Calculated properties

We ran r²SCAN on NiCu<sub>7</sub> (Fm-3m) and found that its width of the hyperbolic energy window is 0.00 eV, its CIELAB chroma is 7, its perceptual lightness L* is 86, its color coordinate a* is 0.00, its CIELAB b* is 7 and its minimum ħω_p over polarizations is 6.33 eV.